Calculated properties

## AgY3O6 (P2/m)
HSE06 results
theoretical smallest direct gap: 2.504 eV
hole mass (harmonic mean over directions): 2.024 m_e

## Rb2LaBiTe4 (P2/m)
BLYP results
volume: 43.8 Å³/atom

## Ga3Al3B2As8 (R3m)
HISS+SOC results
theoretical band gap: 0.98 eV

## Al5Ag3 (Cmm2)
SOGGA results
theoretical band gap: 0.00 eV

## IrBaAgH6 (F-43m), on the lattice of NaBaIrH6
revTPSS results
theoretical band gap: 3.32 eV

## La6Sb2Se3S (C2)
r2SCAN-L results
density of states within about 0.4 eV of the Fermi level: 0.551 states/eV per atom

## AlGa5P4Sb2 (Pmm2), +1.5% biaxial strain in the (001) plane
HSE06 results
theoretical band gap: 1.04 eV

## La3NOS2 (C2/m), +1.5% shear strain between [100] and [010]
HSE06 results
theoretical smallest direct gap: 2.928 eV

## MgScCu2 (Fm-3m), +1% biaxial strain in the (111) plane
r2SCAN results
volume: 16.2 Å³/atom

## CuPdMgGe (F-43m)
HSE06 results
theoretical band gap: 0.00 eV

## Hg3La2Ca (P4/mmm)
PBEsol results
lowest optical phonon at the zone centre (negative if imaginary): 43.76 cm⁻¹

## Mg2NbCu3 (P4/mmm)
HSE06 results
theoretical band gap: 0.00 eV

## Ga2TeS2 (I4_1md)
r2SCAN results
remark: doubtful: the cell and its end members may not have kept one structure
energy of mixing from Ga2S3 and Ga2Te3 in the I41md structure: -37.66 meV/atom

## NbV3C4 (Pmmm)
MACE-MPA-0 (machine-learned potential) results
remark: without LO-TO splitting
top optical phonon: 682 cm-1

## AuCs5S2Se (P4/mmm)
r2SCAN results
density: 3.530 g/cm³
mean distance to the nearest neighbour: 3.070 Å
lattice constant a: 6.542 Å
lattice constant c: 11.04 Å
mean distance from S to its nearest neighbour: 2.291 Å

## GaAl2P3 (Imm2), at 8 GPa
LDA results
theoretical smallest direct gap: 1.622 eV